Simulation summary

formula & space group & functional & density of states N(E) averaged over approximately E$_{F}$ ± 0.2 eV [states/eV per atom] \\
\hline
Pd4SiGe3 & Pm & vdW-DF-cx & 0.255 \\